Computed values

galena (PbS) (Fm-3m), Sc on Pb's site, with the pure elements as reservoirs
functional: rev-vdW-DF2 with HSE06 band edges
remark: not checked against measurements
formation energy with Fermi level in mid gap: -3.22 eV
most stable charge with Fermi level in mid gap: 1 e

ordered Ga0.5Al0.5Sb (P-4m2), Mn interstitial, ordered alloy, elemental reference states for all atomic chemical potentials
functional: r2SCAN+rVV10 with HSE06 band edges
remark: a lower state may be missing; not checked against measurements
formation energy with Fermi level in mid gap: 1.47 eV
most stable charge with Fermi level in mid gap: 1 e

rhombohedral dibismuth tritelluride (R-3m), K interstitial, μi = μi(pure element) for every species
functional: rev-vdW-DF2 with HSE06 band edges
remark: a lower state may be missing; not converged with the cell's size; not checked against measurements
formation energy with Fermi level in mid gap: -0.55 eV
most stable charge with Fermi level in mid gap: 1 e

orthorhombic diantimony triselenide (Pnma), Sb-site Ba, 4c Wyckoff site, 6 Se neighbors at an average of 2.95 Å, chemical potentials referenced to the elemental phases (Δμi = 0)
functional: rev-vdW-DF2 with HSE06 band edges
remark: not checked against measurements
formation energy with Fermi level in mid gap: -3.42 eV
most stable charge with Fermi level in mid gap: -1 e

anosovite-type tritantalum pentanitride, Ta-site vanadium, occupying 8f with 6 N neighbours averaging 2.09 Å, pure elements as chemical-potential references
functional: r2SCAN with HSE06 band edges
remark: not checked against measurements
formation energy with Fermi level in mid gap: 1.66 eV
most stable charge with Fermi level in mid gap: 0.00 e

Bi1 Sb1 Te3 (P2/m), Sb-site Al, ordered alloy, elemental reference states for all atomic chemical potentials
functional: rev-vdW-DF2 with HSE06 band edges
remark: an unsure finite-size correction; not checked against measurements
formation energy with Fermi level in mid gap: -0.45 eV
most stable charge with Fermi level in mid gap: 0.00 e

ceria (ceric oxide) (Fm-3m), Ce-site Bi, μi = μi(pure element) for every species
functional: HSE06
remark: a hybrid suits this metal reservoir poorly; not checked against measurements
formation energy with Fermi level in mid gap: 8.93 eV
most stable charge with Fermi level in mid gap: -1 e
formation energy with Fermi level at valence band top (charge +1): 8.07 eV
formation energy with Fermi level at valence band top (charge -1): 10.74 eV

ferroelectric lithium metatantalate, Li-site Co, μi = μi(pure element) for every species
functional: rev-vdW-DF2 with HSE06 band edges
remark: not checked against measurements
formation energy with Fermi level in mid gap: 2.64 eV
most stable charge with Fermi level in mid gap: 2 e

cristobalite-like GeSe2 (I-42d), interstitial Au, with the pure elements as reservoirs
functional: HSE06
remark: a lower state may be missing; not checked against measurements
formation energy with Fermi level in mid gap: 0.68 eV
most stable charge with Fermi level in mid gap: 1 e
formation energy with Fermi level at valence band top (charge +1): -0.54 eV
formation energy with Fermi level at valence band top (charge 0): 1.54 eV

rhombohedral lanthanum aluminium oxide (R-3c), La-site Ru, μi = μi(pure element) for every species
functional: r2SCAN with HSE06 band edges
remark: not checked against measurements
formation energy with Fermi level in mid gap: 10.12 eV
most stable charge with Fermi level in mid gap: 0.00 e

ordered Ga0.125Al0.875N (Cm), Ga-site Mn, ordered alloy, elemental reference states for all atomic chemical potentials
functional: rev-vdW-DF2 with HSE06 band edges
remark: not checked against measurements
formation energy with Fermi level in mid gap: 1.65 eV
most stable charge with Fermi level in mid gap: 0.00 e

ordered In0.5Al0.5P (P-4m2), C interstitial, μi = μi(pure element) for every species
functional: r2SCAN with HSE06 band edges
remark: a lower state may be missing; not checked against measurements
formation energy with Fermi level in mid gap: 4.26 eV
most stable charge with Fermi level in mid gap: 0.00 e

wurtzite BeO (P63mc), Rh on Be's site, with the pure elements as reservoirs
functional: r2SCAN with HSE06 band edges
remark: not checked against measurements
formation energy with Fermi level in mid gap: 9.07 eV
most stable charge with Fermi level in mid gap: 0.00 e

luzonite Ga3AlAs4 (P-43m), Gd on Al's site, an ordered alloy, with the pure elements as reservoirs
functional: HSE06
remark: the guest's 4f shell is frozen; not checked against measurements
formation energy with Fermi level in mid gap: 0.18 eV
most stable charge with Fermi level in mid gap: 0.00 e
formation energy with Fermi level at valence band top (charge 0): 0.18 eV

Ga7AlAs8 (F-43m), In on Al's site, an ordered alloy, with the pure elements as reservoirs
functional: rev-vdW-DF2 with HSE06 band edges
remark: not checked against measurements
formation energy with Fermi level in mid gap: 0.86 eV
most stable charge with Fermi level in mid gap: 0.00 e

ordered GeSe0.75S0.25 (P-1), Ge-site Mo, ordered alloy, site 2i, nearest neighbors S ×1 and Se ×2, mean distance 2.53 Å, μ set to pure-element values
functional: HSE06
remark: a hybrid suits this metal reservoir poorly; not checked against measurements
formation energy with Fermi level in mid gap: 0.81 eV
most stable charge with Fermi level in mid gap: 1 e
formation energy with Fermi level at valence band top (charge +1): 0.07 eV
formation energy with Fermi level at valence band top (charge 0): 0.82 eV
formation energy with Fermi level at valence band top (charge -1): 1.88 eV
formation energy with Fermi level at valence band top (charge -2): 3.21 eV